Calculated properties

With PBEsol, we obtain for BaMnF6 (R-3m, rhombohedral) a maximum site-projected spin moment of 2.688 Bohr magnetons, a magnetocrystalline anisotropy energy (positive for an easy axis) of -0.009 meV atom⁻¹, a magneto-crystalline anisotropy energy (MAE) per volume (positive values favour an easy axis) of -0.113 MJ/m³ and an element-resolved orbital moment for the most magnetic element of -0.022 Bohr magnetons. With PBEsol, we obtain for the Ta2NbW2Mo4 (100) surface (C2/m, monoclinic) (film 19.3 angstroms in thickness) a density of states N(E) averaged over approximately EF ± 0.2 eV of 0.624 states/eV per atom. Calculations on a Ca-for-Na substitution (Ca_Na) in CsNaPH (P3m1, trigonal) (substitution level 1/9) with r²SCAN+D3(BJ) yield a ΔE_sub of 0.00 eV. With HSE06, we obtain for the (110) surface of Ti3Se4 (C2/m) (10.0 Å film) a workfunction of 4.48 eV. Calculations on ZnFePO5 (P-1, triclinic) with r2SCAN yield a maximum site-projected spin moment of 3.945 Bohr magnetons. Calculations on a neutral Pt vacancy (next to 4 In and 8 Pt) in WPt6In (P4/mmm) (32-atom cell) with r2SCAN yield an average outward displacement of the defect's nearest neighbors of -0.042 Å and a maximum host-atom displacement Δr_max of 0.134 Å. Calculations on Ba2SrNb2O8 (R-3m, rhombohedral) with r2SCAN yield a V/N of 17.0 Å^3/atom. Calculations on a neutral Tl vacancy (V_Tl) in Li2ThTl2S4 (C2/m, monoclinic) (36-atom host supercell, chemical potentials taken from the elemental phases) with MACE-MPA-0 (machine-learned potential) yield a formation energy of 0.87 eV. In experiments on bulk Ag2SO3 (P21/c), the optical gap is 3.31 eV (powder, UV-vis diffuse reflectance). Calculations on a (001) slab of silver(I) sulfite (Ag2SO3) (P2_1/c, monoclinic) (film 9.4 angstroms in thickness) with HSE12 yield a computed Eg (direct) of 4.764 eV. With r2SCAN, we obtain for a neutral Ir-on-Nb antisite (Ir_Nb) in NbFeIrAl (F-43m, cubic) (32-atom host supercell, chemical potentials taken from the elemental phases) a formation energy of 1.37 eV. With PBEsol, we obtain for a neutral Hg-on-Zn antisite (Hg_Zn) (next to 2 S and 2 Se) in HgZn3SSe3 (P1, triclinic) (32-atom host supercell, chemical potentials taken from the elemental phases) a formation energy of 1.14 eV. With PBEsol, we obtain for the Ag2GeSiS4 (010) surface (Pmn2_1, orthorhombic) (film 12.8 angstroms in thickness) an IP of 5.42 eV. With r2SCAN, we obtain for rhombohedral LaGaO3 (R-3c) an enthalpy of formation of -2.97 eV atom⁻¹. Calculations on the CaLaAgTe3 (110) surface (P2_1/m, monoclinic) (film 7.7 angstroms in thickness) with optB86b-vdW yield an IP of 4.59 eV. With PET-MAD-S 1.6 (machine-learned potential), we obtain for Fr4SbAs5 (Cm, monoclinic) a V/N of 45.6 Å^3/atom. With HSEsol, we obtain for copper cadmium germanium sulfide (Cu2CdGeS4) (I-42m, tetragonal) a median photon energy of the optical transitions of 6.001 eV. With r2SCAN, we obtain for the LaZnAl (100) surface (C2/m, monoclinic) (film 7.6 angstroms in thickness) a computed bandgap of 0.00 eV. With r2SCAN, we obtain for FeSb4 (C2) a cell length a of 6.028 Å, a b of 12.19 Å and a c of 6.573 Å. Calculations on the (110) surface of Ni3Cu (P4/mmm) (7.0 Å film) with PBEsol yield a magnetization M of 0.45 μB/atom. With r²SCAN+rVV10, we obtain for a sheet of carborundum (SiC) (R3m, rhombohedral) (number of layers: 2) a me* of 0.52 mₑ. With HSE06, we obtain for a Re-for-Ta substitution (Re_Ta) in alpha-strontium metatantalate (substitution level 1/8) a cell length a of 11.06 Å, a b of 7.619 Å, a c of 5.615 Å, an average distance from the impurity site to the 6 nearest atoms of 1.957 Å and a relative variation of the volume per atom of -0.321 %. Calculations on BaZn2Bi2 (P-3m1, trigonal) with PET-OMat-S (machine-learned potential) yield a frequency of the lowest Γ-point optical mode (negative values denote imaginary frequencies) of 30.30 cm^-1. Calculations on La2Zn6SiGe (Amm2, orthorhombic) with r²SCAN+SOC yield an enthalpy of formation of -0.52 eV atom⁻¹. Calculations on the Ag5Cu3 (100) surface (I4mm, tetragonal) (film 9.9 angstroms in thickness) with EAM (force field) yield a γ_surf of 1.02 J m-2. In the lab, BaB6 (Pm-3m) shows a work function of 3.45 eV (thermionic emission). Calculations on a (110) slab of barium boride (BaB6) (Pm-3m, cubic) (film 9.0 angstroms in thickness) with PBEsol+D3 yield a workfunction of 4.59 eV. With PBEsol, we obtain for the La4PdAg3 (110) surface (P4/mmm, tetragonal) (film 13.2 angstroms in thickness) (remark: doubtful) a density of states N(E) averaged over approximately EF ± 0.2 eV of 1.001 states/eV per atom. With r²SCAN+SOC, we obtain for Ta substituting for Al in purple plague (AuAl2) (Fm-3m) (1 in 32) (remark: doubtful: it includes the strain energy of another functional's geometry) a ΔE_sub of 1.75 eV. With GW (G₀W₀@r²SCAN), we obtain for aluminum orthoniobate (AlNbO4) (P2_12_12, orthorhombic) a computed bandgap of 3.99 eV. With PBEsol, we obtain for an Al-for-Ga substitution (Al_Ga) in Ta4GaTe4Se4 (F-43m, cubic) (substitution level 1/4) a density of states N(E) averaged over approximately EF ± 0.4 eV of 0.582 states/eV per atom. With rev-vdW-DF2, we obtain for the (101) surface of LaCr2P2 (I4/mmm) (10.7 Å film) (remark: doubtful) a density of states N(E) averaged over approximately EF ± 0.2 eV of 0.778 states/eV per atom, a spin polarization ratio near the Fermi energy of 6.80 % and a maximum site-projected spin moment of 2.634 Bohr magnetons. With r2SCAN, we obtain for L21 HfNi2Al a density of states N(E) averaged over approximately EF ± 0.2 eV of 0.672 states/eV per atom and an average Fermi velocity of 3.967 10⁵ m/s. With HISS, we obtain for the NiCu5 (10-10) surface (P-3m1, trigonal) (film 6.5 angstroms in thickness) a density of states N(E) averaged over approximately EF ± 0.2 eV of 0.231 states/eV per atom, a spin polarization ratio near the Fermi energy of -9.30 % and a maximum site-projected spin moment of 0.952 Bohr magnetons.